Simulation summary

* LiAgSnF6 (space group R3): DFT (r2SCAN) density 4.73 g/cm³, energy above competing phases 20 meV/atom, cohesive energy 3.95 eV/atom
* FeGa2 (space group P4_2/mmc, tetragonal): DFT (r2SCAN) formation energy -0.1 eV per atom